First-principles data

crystal & case & method & remark & theoretical band centre of the majority-spin N p impurity band in the band gap above the VBM [eV] & theoretical majority-spin N p gap-level bottom above the VBM [eV] & theoretical top of the majority-spin N p impurity band in the band gap, measured from the valence band maximum [eV] & occupancy f of the majority-spin gap level with N p character [%] & localisation on N of the majority-spin N p defect level in the gap [%] \\
\hline
4H-SiC (space group P6₃mc) with 0.781% of the Si atoms replaced by N (3.8×10²⁰ cm⁻³) & periodic supercell, dopant charge state q = 0, k site next to 4 C, undoped r2SCAN cell parameters, site point group C$_s$, SOC not included & r²SCAN & not checked against measurements; another form is close in energy, and other methods may prefer it & 0.95 & 0.83 & 1.02 & 100 & 35 \\